An In atom (with a share of the trapped electrons; neighbours O at 2.09, 2.18, 2.24 and 2.26 Å; nearest metal Zn at 2.82 Å; 4.88 Å from the defect) at interstitial H (charge -1; as a hydroxyl; nearest metals Ga at 2.4 Å, Ga at 2.5 Å, Zn at 2.5 Å, Ga at 2.8 Å and In at 2.8 Å) in non-crystalline InGaZnO$_4$ formed by cooling at 3 kelvin per picosecond was studied in DFT (r2SCAN) (remark: such values missed their lab check, which had only other elements; a learned potential made the glass; the structure isn't a minimum in HSE06; metals trap two of the electrons, and in HSE06 such forms are almost never as stable as charge +1; includes a lasting rearrangement of the glass), where its nuclear quadrupole interaction constant C_Q(¹¹⁵In) equals 141 MHz and its asymmetry parameter of the nuclear quadrupole interaction equals 0.70.